Task: estimate the transition-state theory on rev-vdW-DF2//r²SCAN+rVV10 result for the reaction AlMe2(OiPr) → AlC4H10O* + CH3* (AlMe2(OiPr) = isopropoxodimethylaluminium) at a full inhibitor layer of aniline (bound by aniline → C6H6N* + ½ H2; 2.7 per nm²), less one molecule per cell, on clean tungsten (110) surface (1.48 nm² periodic slab, gas held at 10 Pa) (remark: not checked against measurements; the product can fall back, so it assumes a further step that takes 1 s; with estimated vibrations).
Answer: log10 of the net turnover frequency in s⁻¹ at 150 °C, neglecting competing reactions 3.2, log10 of the net turnover frequency in s⁻¹ at 250 °C, neglecting competing reactions 2.6 and log10 of the net turnover frequency in s⁻¹ at 350 °C, neglecting competing reactions 1.0

Task: estimate the r²SCAN+rVV10 result for the reaction Y(MeCp)3 → Y(MeCp)2* + MeCp* (Y(MeCp)3 = tris(methylcyclopentadienyl)yttrium) on clean TiN(100) (1.16 nm² of surface per supercell) (remark: not checked against measurements; the path was followed in a higher electronic state).
Answer: energy of the adsorbed products relative to the separated reactants -1.44 eV

Q: What does transition-state theory on rev-vdW-DF2//r²SCAN+rVV10 give for the reaction O-H* + AlMe2(OiPr) → O-AlMe2* + iPrOH (AlMe2(OiPr) = isopropoxodimethylaluminium) at a full inhibitor layer of bis(dimethylamino)dimethylsilane (bound by SiMe2(NMe2)2 + H* → SiC4H12N* + C2H7N; 2.1 per nm²) on amorphous SiO2 with 4.1 OH per nm² (1.45 nm² cell, gas at 10 Pa) (remark: not checked against measurements; from a constrained structure, not a true saddle; one patch of a glass that a learned potential made; the slab has a lower form; the top may be a constrained point on the way into the layer; with estimated vibrations)?
A: The log10 of the net turnover frequency in s⁻¹ at 350 °C, neglecting competing reactions is 0.1.

Task: estimate the transition-state theory on optB88-vdW//r²SCAN+rVV10 result for the reaction Hf(NO3)4 → Hf(NO3)3* + NO3* at a full inhibitor layer of aniline (bound by aniline + OH* → C6H6N* + H2O; 4.2 per nm²), less one molecule per cell, on amorphous HfO₂ film surface with an areal OH density of 6.7/nm² (1.19 nm² periodic slab, gas held at 10 Pa) (remark: not checked against measurements; from a constrained structure, not a true saddle; one patch of a glass that a learned potential made; with estimated vibrations).
Answer: base-10 logarithm of the unimolecular rate constant from the adsorbed state in s⁻¹ at 250 °C 5.1